Simulation summary

Calculations on Hg1 Li2 Te2 (I4/mmm) with rMGGAC yield an electron effective mass of 0.27 m0.